DFT results

## GaRuCrV (F-43m, #216)
PET-OMat-S (machine-learned potential) results
bulk modulus B0: 172 GPa

## ordered HfSb0.25As0.5P0.25 (P-6m2, #187), substitutional tin impurity at the antimony site, 1 in 4
OFR2 results
density of states within about 0.4 eV of the Fermi energy: 0.324 states/eV per atom

## CaTiNbIr2 (I-4m2), neutral Ca vacancy, 25-atom cell, from the pure elements
HSE results
remark: doubtful: it includes the strain energy of another functional's geometry
energy of formation: 3.78 eV

## BaCF (C2/m, #12), substitutional arsenic impurity at the carbon site, 1 in 8
r²SCAN results
cell length a: 7.826 Å
length of lattice vector b: 4.386 Å
c-axis length: 7.791 Å
mean distance between the dopant and the closest atom: 1.744 Å
volume change per atom: 3.098 %

## NiFeMn2 (I-4m2, #119)
GGA-PBEsol results
remark: doubtful
elastic tensor component C12: 174.0 GPa
elastic tensor component C13: 112.5 GPa
elastic tensor component C33: 266.6 GPa
elastic tensor component C44: 168.5 GPa
largest local spin magnetic moment μ_spin: 2.012 Bohr magnetons
isotropic Poisson ratio (VRH): 0.216

## ordered Hg2NI0.75Cl0.25 (P-3m1, #164)
PET-OMat-S (machine-learned potential) results
atomic volume: 29.4 Å³/atom

## ReSeTe, nanosheet
GGA-PBEsol results
ionisation energy: 4.85 eV

## CoLuH3 (Cmcm, #63), neutral hydrogen vacancy defect (4-fold site), 30-atom cell
GGA-PBEsol results
density of states within about 0.4 eV of the Fermi energy: 0.256 states/eV per atom

## SnMnSb2O8 (Cmmm, #65)
GGA-PBEsol results
remark: not the ground state
E_f: -1.51 eV/atom

## Mg3Sc4Hf (P4/mmm), (110) surface, 6.8 Å film
r²SCAN results
vacuum work function: 3.32 eV

## La2RhNi3Si4 (P-4m2)
WC results
density of states within about 0.4 eV of the Fermi energy: 0.586 states/eV per atom

## LiCa4B3N6 (Im-3m), Ge substituting for B, 1 in 6
r²SCAN results
calculated largest eigenvalue gap in the neighborhood of the Fermi level: 0.819 eV
calculated ε(lowest unoccupied) − ε(highest occupied): 0.819 eV

## AuCu3-type In3Yb, (111) face, 5.3 Å film
HISS results
remark: doubtful
vacuum work function: 3.70 eV

## MnIr3 (I4/mmm), Mg substituting for Mn, 1 in 8
PET-OMat-S (machine-learned potential) results
energy of substitution: 0.10 eV

## Sn2Al3CoLa3 (P-62m, #189), (10-10) face, 19.2 Å film
r²SCAN results
density of states within about 0.2 eV of the Fermi energy: 0.530 states/eV per atom

## Mg2InBi (Pmmn), (001) surface, 10.5 Å film
SOGGA results
vacuum work function: 3.63 eV